With derived from perturbation theory for the dielectric response (r2SCAN), we obtain for chalcopyrite lithium indium diselenide a largest principal refractive index of 2.36 and a mean Born charge of In of 2.74 e.
Calculations on Pb3SnTe4 (space group #123) with derived from perturbation theory for the dielectric response (r2SCAN) yield a largest principal refractive index of 5.33 and a mean Born charge of Sn of 6.86 e.
With derived from perturbation theory for the dielectric response (r2SCAN), we obtain for ScSbTe3 (space group #62) a largest principal refractive index of 3.79 and a mean Born charge of Sb of 3.48 e.
With derived from perturbation theory for the dielectric response (r2SCAN), we obtain for orthorhombic CaTiO3 (space group Pnma) a largest principal refractive index of 2.38 and a largest principal Born charge of Ti of 7.00 e.
Calculations on Ag2CdSnSeS3 (space group #8) with derived from perturbation theory for the dielectric response (r2SCAN) yield a largest principal refractive index of 2.76 and a mean Born charge of Sn of 3.07 e.